First-principles data

formula & symmetry & functional & remark & result \\
\hline
Hf₂S₄Se₂Sn & #164 & r2SCAN+D3(BJ)-ATM & - & hole conductivity effective mass (directional harmonic mean) 0.555 m_e \\
BiCl₂SbTe₂ & #6 & vdW-DF3-opt2 & - & hole conductivity effective mass (directional harmonic mean) 0.767 m_e \\
CdNa₂Se₄Sn & #82 & LDA & - & hole conductivity effective mass (directional harmonic mean) 0.447 m_e \\
BaFSe₂Y & #123 & PBEsol & - & hole conductivity effective mass (directional harmonic mean) 0.426 m_e; isotropic shear modulus μ (Hill approximation) 32.93 GPa; Hill-averaged Young's modulus 83.56 GPa; stiffness matrix element C11 128.5 GPa; stiffness matrix element C12 29.65 GPa \\
Ge₂HfO₈Zr & #82 & r2SCAN & doubtful & hole conductivity effective mass (directional harmonic mean) 1.468 m_e \\
AlAsB₂P₂ & #44 & mTASK & - & hole conductivity effective mass (directional harmonic mean) 0.279 m_e \\
half-Heusler BiRhZr & - & PBEsol & - & hole conductivity effective mass (directional harmonic mean) 0.371 m_e; isotropic shear modulus μ (Hill approximation) 56.87 GPa; Hill-averaged Young's modulus 149.9 GPa; stiffness matrix element C11 215.5 GPa; stiffness matrix element C12 97.67 GPa \\
Ag₂As₂Cs₃K & #6 & PBEsol & - & hole conductivity effective mass (directional harmonic mean) 1.660 m_e; isotropic shear modulus μ (Hill approximation) 7.75 GPa; Hill-averaged Young's modulus 20.45 GPa; largest normal-mode wavenumber at the simulation cell's Brillouin-zone center 222.3 cm^-1; mixing energy relative to Cs₂AgAs and K₂AgAs in the Cmcm structure 10.76 meV/atom; ν_VRH 0.320 \\